Calculated properties

formula; symmetry; system; functional; remark; net magnetization [μB/atom]; experimental value
Rb₂MnSnS₄; I4̄2m, No. 121; -; r2SCANh; -; 0.0; -
L12 PtNi3; Pm-3m; +1% biaxial strain in the (110) plane; hybrid DFT (HSE06); doubtful: the cells may be in different spin or electronic states, so their differences needn't come from the stated change; 0.9; unstrained PtNi3 (Cu3Au type, Pm-3m): saturation moment per atom 0.415 μB (0 K, ordered state)
MoMn₃Ge₂C₂; P3m1, No. 156; -; DFT-PBEsol; -; 0.6; -
Mn₅S₂Te₃; R3m, No. 160; using the Zn₅S₂Te₃ cell parameters; DFT (r2SCAN); -; 2.5; -